Computed values

| crystal | symmetry | system | functional | theoretical band gap Eg [eV] |
|---|---|---|---|---|
| Cu2RhIrRe2S8 | I-42m, No. 121 | start: r²SCAN | GW (G0W0@r²SCAN) | 0.85 |
| LiSi3BO8 | P-4 | - | r²SCAN | 6.76 |
| Cu3HgMnSbO6 | C2 | - | r²SCANh | 1.09 |
| Na2SnOsO6 | P-1, No. 2 | - | HSE | 2.03 |
| Co12Ni10GeB6 | Fm-3m, No. 225 | - | r²SCAN | 0.00 |
| ordered Cs0.25K0.5Li0.25Ge0.75Si0.25 | Pnma, No. 62 | - | HSE | 1.85 |
| VCrAl | I4mm, No. 107 | - | r²SCAN | 0.29 |
| WAsO4 | P1, No. 1 | - | r²SCAN+rVV10 | 0.67 |